Simulation summary

Task: estimate the LDA result for a sheet of CoRhS2Br2.
Answer: nearest-neighbor distance averaged over all atoms 2.304 Å, thickness d from the bottommost to the topmost atom 5.480 Å, a 3.402 Å, cell parameter along the b axis 4.443 Å and average distance from the Rh site to its 6 nearest neighbors 2.363 Å

Task: estimate the PBE result for ordered In0.75Ga0.25P (P-43m) (on the lattice of In3GaAs4).
Answer: nearest-neighbor distance averaged over all atoms 2.581 Å and average distance from the P site to its 4 nearest neighbors 2.634 Å

Task: estimate the PBEsol result for LaY3Pt4Bi4 (Cm) (+2.4% biaxial strain in the (001) plane, other dimensions held).
Answer: nearest-neighbor distance averaged over all atoms 2.902 Å, shortest La–neighbor distance in the first coordination shell 2.991 Å and maximum first-shell La–neighbour separation r_max 3.024 Å

Q: What does PBE give for TiMoN2 (P-6m2) (+2.4% uniaxial strain along [1-100], other dimensions held)?
A: The nearest-neighbor distance averaged over all atoms is 2.153 Å, the shortest N–neighbor distance in the first coordination shell is 2.147 Å and the maximum first-shell N–neighbour separation r_max is 2.179 Å.

Q: What does PBEsol give for TaMoIr3Co3 (Amm2) (+1.5% biaxial strain in the (010) plane, other dimensions held)?
A: The nearest-neighbor distance averaged over all atoms is 2.582 Å, the shortest Co–neighbor distance in the first coordination shell is 2.515 Å and the maximum first-shell Co–neighbour separation r_max is 2.854 Å.

Task: estimate the PBE result for KCuH3 (I4/mcm) (+3% biaxial strain in the (001) plane, other dimensions held).
Answer: nearest-neighbor distance averaged over all atoms 1.860 Å, shortest H–neighbor distance in the first coordination shell 1.571 Å and maximum first-shell H–neighbour separation r_max 1.756 Å

Q: What does PBE give for ordered Hf0.2Zr0.8N (R-3m) (+3% uniaxial strain along [0001], other dimensions held)?
A: The nearest-neighbor distance averaged over all atoms is 2.303 Å, the shortest Hf–neighbor distance in the first coordination shell is 2.275 Å and the maximum first-shell Hf–neighbour separation r_max is 2.275 Å.

Q: What does PBEsol give for ordered Ga0.5Al0.5P0.5Sb0.5 (Pmm2) (+4.5% shear strain between [010] and [001])?
A: The nearest-neighbor distance averaged over all atoms is 2.448 Å, the shortest Sb–neighbor distance in the first coordination shell is 2.575 Å and the maximum first-shell Sb–neighbour separation r_max is 2.620 Å.

Task: estimate the PBE result for ordered In0.25Ga0.75As0.75Sb0.25 (Pmm2) (on the lattice of InGa3P3Sb).
Answer: nearest-neighbor distance averaged over all atoms 2.467 Å and average distance from the As site to its 4 nearest neighbors 2.462 Å

Task: estimate the PBE result for Y4Bi3Sb (Pm-3m) (+3% shear strain between [110] and [001]).
Answer: nearest-neighbor distance averaged over all atoms 3.148 Å, shortest Bi–neighbor distance in the first coordination shell 3.148 Å and maximum first-shell Bi–neighbour separation r_max 3.148 Å

Q: What does PBE give for Li2GeS3 (Cc) (+1.12% shear strain between [001] and [010])?
A: The nearest-neighbor distance averaged over all atoms is 2.281 Å, the shortest S–neighbor distance in the first coordination shell is 2.184 Å and the maximum first-shell S–neighbour separation r_max is 2.622 Å.

Q: What does rev-vdW-DF2 give for MnPTe3 (C2/m) (-3% biaxial strain in the (001) plane, other dimensions held)?
A: The nearest-neighbor distance averaged over all atoms is 2.470 Å, the shortest P–neighbor distance in the first coordination shell is 2.181 Å and the maximum first-shell P–neighbour separation r_max is 2.181 Å.